amorphous InGaZnO4 of low density (4.75 g/cm³), O atom (neighbours Zn at 1.90 Å (which has 4 O), In at 2.05 Å (4 O), In at 2.10 Å (5 O); 2.63 Å from the defect) at interstitial H (charge 0; as H on metal; nearest metals In at 1.8 Å, Ga at 3.0 Å, Ga at 3.6 Å, Zn at 3.6 Å and Zn at 4.3 Å) by HSE06 on r2SCAN geometries (remark: a learned potential made the glass; the structure isn't a minimum in HSE06; this form is never the stable one in HSE06) => ¹⁷O a_iso -29.6 MHz, ¹⁷O HFC tensor principal value of least magnitude -0.9 MHz, ¹⁷O hyperfine coupling A_yy (intermediate-magnitude principal value) -1.6 MHz, largest-magnitude ¹⁷O A-tensor principal component -86.3 MHz